ordered Hf0.5Zr0.5Cu3 [Pmm2], neutral Zr vacancy, 32 atoms per supercell / r2SCAN / mean radial shift ⟨Δr⟩ of the defect's first neighbours (negative if inward) -0.143 Å / maximum displacement of a host atom from its unrelaxed position 0.243 Å
LaRu2Ga3 intermetallic [P6/mmm], Ga-site Ge, 1 in every 18 substituted / PET-MAD-S 1.6 (machine-learned potential) / substitutional energy 0.12 eV
LaAlNb2O8 [P2] / HSE06 / volume 12.0 A^3/atom
Mg2Hf2CuAgZn2 [P-4m2] / r2SCAN-L (remark: doubtful) / near-Fermi-level density of states (DOS, window half-width ≈ 0.4 eV) 0.371 states/eV per atom